Simulation summary

[r2SCAN] 4H-SiC (P63mc), O on C's site, 4H polytype, charge +2, C3v symmetry, atom: the defect's O, with 4 Si as neighbours: Einstein frequency along the stiffest axis (all other atoms fixed) = 383 cm^-1, single-atom vibrational frequency along the axis of intermediate stiffness with all other atoms frozen = 380 cm^-1, Einstein-oscillator wavenumber ν̃_E for one atom vibrating along its axis of smallest force constant in an otherwise rigid lattice = 377 cm^-1
[r2SCAN] a-InGaZnO4 cooled at a rate of 270 × 10¹² K/s, O atom (bonded to 2 In and 1 Zn at 1.93 to 2.07 Å), defect-free, quenched sample 8 (remark: such values missed their lab check; a learned potential made the glass): ¹⁷O C_Q = 4.37 MHz, quadrupolar asymmetry parameter ηQ = 0.49
[transition-state theory on optB88-vdW//r²SCAN+rVV10] Si0.5Ge0.5(100)-(2×1), with one Cl on each dimer atom, SiHCl3 adsorbed, 1.22 nm² cell (remark: not checked against measurements; one random arrangement of the alloy): log10 of the first-order rate constant for molecular desorption in s⁻¹ at 150 °C = 12.8
[HSE06] alpha-aluminum oxide (R-3c), Cr-for-Al substitution, net spin 3 μB at charge 0 and 4 μB at charge -1: ε(0/−) − Ev = 5.94 eV, Ec − ε(0/−) = 2.18 eV
[transition-state theory on r²SCAN+rVV10] amorphous SiO2 film surface with an areal OH density of 4.1/nm², reaction O-H* + ZnEt2 → O-ZnEt* + C2H6 (ZnEt2 = diethylzinc) at a full inhibitor layer of (dimethylamino)trimethylsilane (bound by SiMe3(NMe2) + H* → SiC3H9* + C2H7N; 2.8 per nm²), 1.45 nm² cell, gas at 10 Pa (remark: not checked against measurements; one patch of a glass that a learned potential made; the slab has a lower form; with estimated vibrations): Arrhenius activation energy Ea with the adsorbed state as initial state, T = 250 °C = 0.88 eV, log10 A (s⁻¹), reaction from the adsorbed state, 250 °C = 11.3, decadic logarithm of the rate coefficient in s⁻¹ for reaction out of the adsorbed state at 250 °C = 2.8, log10 of the reverse rate constant in s⁻¹ at 250 °C = -5.2, log10 of the probability of reaction per gas-surface collision at 250 °C = -9.7
[r²SCAN+rVV10] (0001)-oriented wurtzite AlN between shorted (110)-oriented tungsten electrodes, 12 cation planes thick, bcc W strained to fit the film, abrupt single-domain model (remark: not checked against measurements): normal component of the electric field within the film (negative if directed against the polarisation) = 3.2 MV/cm
[harmonic transition-state theory on RPBE//rev-vdW-DF2] reaction Rh(cod)(Cp)* → Rh(cod)* + (Cp)* on Rh(211), cod: 1,5-cyclooctadiene (remark: the reactant is unbound in this method, so this means little): log₁₀ of the forward rate constant kf (s⁻¹) at 200 °C = 12.4, log₁₀ of the forward rate constant kf (s⁻¹) at 300 °C = 12.6, log₁₀ of the forward rate constant kf (s⁻¹) at 400 °C = 12.7
[HSE06 on r²SCAN geometries] amorphous oxide with a metal composition of In:Ga:Zn = 1:2:1, Zn atom (neighbours O at 1.84, 1.92 and 1.93 Å; nearest metal Ga at 3.06 Å; 2.03 Å from the defect) at an O vacancy (charge +1; the missing O was bonded to 1 In, 1 Ga and 1 Zn; nearest metals Ga at 1.9 Å, Zn at 2.0 Å, In at 2.9 Å, Ga at 3.1 Å and Ga at 3.2 Å) (remark: a learned potential made the glass; this form is never the stable one in HSE06): Ns↑ − Ns↓ in the atom's PAW sphere = 0.011 electrons, p-projected spin density integrated over the atomic PAW sphere = 0.025 electrons, atomic d spin population ρd within the PAW radius = 0.012 electrons
[rev-vdW-DF2//r²SCAN+rVV10] O-precovered Mo(110) (θ = 0.5 ML, threefold hollows, 2×1 structure), reaction Hf(NMe2)4 → Hf(NMe2)3* + NMe2* (Hf(NMe2)4 = tetrakis(dimethylamido)hafnium), 1.12 nm² cell (remark: r2SCAN+rVV10 missed its lab check on barriers; from a constrained structure, not a true saddle; the adsorbed molecule has a nearly broken bond): activation energy Ea referenced to the adsorbed state = 3.07 eV
[r²SCAN+rVV10] pseudomorphic Re on Mg(0001), 2 monolayers: work function Φ = 4.84 eV, minimum first-layer–substrate Mg distance = 2.94 angstrom, size of the outermost atomic layer's Hirshfeld spin moment, per atom = 0.00 μ_B, surface-layer d-band centre with respect to the Fermi level = -1.23 eV
[LAK + Landauer transport] interstitial O at the asymmetric 70° grain boundary (10 -6 -4 1)/(8 -6 -2 -9) in hcp Ru, site ranked 71 of 137 from the most stable by a learned potential, 0.99 solute atoms per nm² (remark: the same calculation in r2SCAN missed its lab check on pure metals' clean boundaries): added area-specific resistance vs. the undoped boundary = 0.135 fΩ m², areal resistance = 0.900 fΩ m², R̄ (incident from (10 -6 -4 1) grain) = 56.1 %, R̄ (incident from (8 -6 -2 -9) grain) = 61.3 %, area-normalized Landauer conductance = 0.6524 ×10¹⁵ S/m²
[PBEsol on r²SCAN+rVV10 geometries] unsupported (101) nanosheet comprising 8 cationic layers of orthorhombic Pca21-ZrO2, polar axis c, with 1 × (OH⁻ added on the positive face and H⁺ added on the negative face) per 37 Å² cell (remark: not checked against measurements): E_surf (mean of both faces, relative to the crystal and free H2O at 0 K) = 1.14 J m-2, ΔE vs. bulk m-phase (P21/c) and free H2O at 0 K = 383.1 meV per cation, energy of the parent bulk crystal relative to the bulk monoclinic (P21/c) phase = 52.3 meV per cation, reaction energy relative to the bare film per pair of charges added to the surfaces, with uptake of H2O (negative if favorable) = -2.963 eV
[HSE06] cubic boron arsenide (F-43m), Ru interstitial defect, with the pure elements as reservoirs (remark: a lower state may be missing; a hybrid suits this metal reservoir poorly; not checked against measurements): ΔHf (EF = E_VBM + Eg/2) = 4.56 eV, most stable charge state with the Fermi level at midgap = 0.00 e, formation energy (charge +1, Fermi level at VBM) = 4.13 eV, formation energy (charge 0, Fermi level at VBM) = 4.56 eV, formation energy (charge -1, Fermi level at VBM) = 6.26 eV
[HSE06] Σ3(110)/(114)[1-10] asymmetric tilt GB in diamond cubic Ge (remark: not checked against measurements; may depend on the cell's size): grain boundary energy = 0.410 J m-2
[transition-state theory on HSE06-D3(BJ)//r²SCAN+rVV10] (100) face of MgO with no preadsorbed species, etch step CH3Cl(g) → CH3 (on 1 O) + Cl (on 1 Mg) (CH3Cl breaking its C-Cl bond), 1.41 nm² cell (remark: not checked against measurements): log₁₀ of the barrier-crossing rate (s⁻¹ per free site) from the gas phase at 25 °C and 1 Torr = -20.8, log₁₀ of the barrier-crossing rate (s⁻¹ per free site) from the gas phase at 250 °C and 1 Torr = -10.7, log₁₀ of the barrier-crossing rate (s⁻¹ per free site) from the gas phase at 600 °C and 1 Torr = -5.1, common logarithm of the rate coefficient in s⁻¹ for crossing the barrier from the adsorbed state at 25 °C = -18.2, common logarithm of the rate coefficient in s⁻¹ for crossing the barrier from the adsorbed state at 250 °C = -5.1, common logarithm of the rate coefficient in s⁻¹ for crossing the barrier from the adsorbed state at 600 °C = 1.9
[r²SCAN-D4//ωB97X-D3(BJ)] the gas-phase reaction Ru(C2H5)Cp(CO)2 + cyclo[OSiH2OSiH2OSiH2] → Ru(OSiH2OSiH2OSiH2CH2CH3)Cp(CO)2, second reactant: a molecular model of a siloxane ring of three Si; surface modeled: silica (remark: not checked against measurements): ΔH_rxn at 298 K = 76.7 kJ mol⁻¹
[DD-PBE0 on HSE06 geometries] wurtzite gallium(III) nitride (P63mc), P-for-N substitution neighboring a F interstitial defect, charge 0, spin 1/2, about Cs symmetry, nucleus: Ga with 4 N at 1.96 to 1.98 Å, 3.18 Å from the atom with the most spin (remark: this charge is never the stable one): e²qQ/h for ⁶⁹Ga = -5.90 MHz, net unpaired spin inside the atomic Voronoi polyhedron = 0.000 electrons
[r2SCAN] 3C-SiC (space group F-43m) with 1.56% of the C atoms replaced by Sb (7.6×10²⁰ cm⁻³), periodic array of neutral dopants, at the undoped r2SCAN lattice (remark: not checked against measurements): shift of the Fermi level relative to the conduction band edge due to spin-orbit coupling (rigid-band undoped host, same electron count) = 0.000 eV
[r²SCAN+rVV10] amorphous Si3N4 with 4.3 NH2 and 4.3 NH per nm², reaction N-H* + MoCl5 → N-MoCl4* + HCl, 1.16 nm² cell (remark: not checked against measurements; its edge-sharing tetrahedra may be unusually reactive; one patch of a glass that a learned potential made; the slab has a lower form): reaction energy from the separated reactants to the separated products = -0.64 eV, reaction energy from the separated reactants to the separated products, with the surface annealed = -0.83 eV
[ωB97M-V//ωB97X-D3(BJ)] gaseous Zn(NHtBu)2, name: bis(tert-butylamido)zinc: N 2p component of the MO emptied upon vertical ionization = 82 %, C 2p component of the MO emptied upon vertical ionization = 9 %, rms radius of the hole orbital for vertical ionization = 1.5 angstrom
[LAK on r²SCAN geometries] amorphous oxide with a metal composition of In:Ga:Zn = 10:1:1, In atom (with a share of the trapped electrons; neighbours O at 2.05, 2.10, 2.16 and 2.28 Å; nearest metal In at 2.77 Å; 5.5 Å from the defect) at interstitial H (charge -1; as a hydroxyl; nearest metals In at 2.5 Å, In at 2.6 Å, In at 2.8 Å, In at 2.8 Å and Zn at 3.4 Å) (remark: such values missed their lab check, which had only other elements; a learned potential made the glass; it may ionize in a larger cell; metals trap two of the electrons, and in HSE06 such forms are almost never as stable as charge +1): ¹¹⁵In nuclear quadrupole coupling constant (C_Q) = -151 MHz, quadrupolar asymmetry parameter ηQ = 0.29
[HSE06] baddeleyite-type hafnia, In-for-Hf substitution neighboring a missing O atom, charge +2, spin 1/2, on the O site with 3 Hf at a mean 2.08 Å, about C1 symmetry, nucleus: In with 6 O at 2.09 to 2.22 Å, part of the defect, 2.2 Å from the atom with the most spin (remark: the sign means little, as η is near 1): quadrupolar coupling constant CQ of ¹¹⁵In = -212 MHz, electric field gradient asymmetry parameter = 0.90
[rev-vdW-DF2 with HSE06 band edges] c-boron nitride, Fe-for-B substitution, with the pure elements as reservoirs (remark: not checked against measurements): ΔHf (EF = E_VBM + Eg/2) = 7.55 eV, most stable charge state with the Fermi level at midgap = 0.00 e
[r²SCAN+rVV10] monoclinic (P21/c) HfO2 with Sc on 12.5% of the cation sites and compensating vacancies on 3.12% of the O sites, stress-free, one quasi-random Hf28Sc4O62 cell: unit-cell angle β = 99.4 degrees, volume per cation = 34.27 Å^3
[harmonic transition-state theory on r²SCAN+rVV10//rev-vdW-DF2] the reaction TaH* → Ta* + H* on N-terminated ε-TaN(10-11) (remark: the same calculation in rev-vdW-DF2 missed its lab check on barriers): log₁₀ of the forward rate constant kf (s⁻¹) at 200 °C = 5.9, log₁₀ of the forward rate constant kf (s⁻¹) at 300 °C = 7.2, log₁₀ of the forward rate constant kf (s⁻¹) at 400 °C = 8.1, log₁₀(k_−1/s⁻¹), reverse step, per site with θ = 1 for each reacting adsorbate, T = 300 °C = 9.0
[ωB97X-D3(BJ)] gaseous AsFCl⁻, singlet, anion of: chlorofluoroarsenic: r(As-F) = 1.821 angstrom, r(As-Cl) = 2.277 angstrom, Cl–As–F angle = 96 degrees
[r²SCAN+rVV10 with HSE06 band edges] rhombohedral Sb2Te3 (R-3m), Ge on Sb's site, with the pure elements as reservoirs (remark: an unsure finite-size correction; not checked against measurements): ΔHf (EF = E_VBM + Eg/2) = 0.01 eV, most stable charge state with the Fermi level at midgap = -1 e
[LDA] tin-doped tetragonal-phase ZrO2 (P42/nmc), doping level 37.5% of cation sites, stress-free, one quasi-random Zr20Sn12O64 cell (remark: not checked against measurements): computed bandgap energy (counting any defect levels) = 3.23 eV
[ωB97M-V//ωB97X-D3(BJ)] unimolecular decomposition SiCl2BrI⁻ → I + SiCl2Br⁻ in vacuum (remark: not checked against measurements): energy change on dissociation at 0 K = 1.26 eV
[ωB97M-V/SMD//B3LYP-D4] the aqueous oxidation of the Si-H bond of Si(SiH3)3-H (a cluster model of silicon) by ClO⁻, 3 further explicit waters, etchant at 1 mol/L, an alternative to the lowest path found, one-step oxidation (remark: this method missed its lab check): Gibbs free energy of activation ΔG‡ at 25 °C for the greatest climb from the reactants or any previously reached minimum = 103.7 kJ mol⁻¹
[RPBE//rev-vdW-DF2] Hf(CH3)Cp adsorbed on Hf/N-terminated HfN(100) (remark: the same calculation in rev-vdW-DF2 missed its lab check; the program warned about an electronic state): formation energy E_f with respect to solid hafnium and gaseous CH4 and H2 = 6.30 eV
[ωB97X-D3(BJ)] gaseous CH3CO, name: acetyl radical: net charge on the CH3 group from Hirshfeld population analysis = 0.10 e, net Hirshfeld charge on the carbon atom carrying no hydrogen atoms = 0.08 e, Hirshfeld charge on O = -0.18 e, CH3 group Hirshfeld spin population = 0.17, Hirshfeld spin density on the carbon bearing no hydrogen atoms = 0.56, Hirshfeld Nα − Nβ for the O atom = 0.27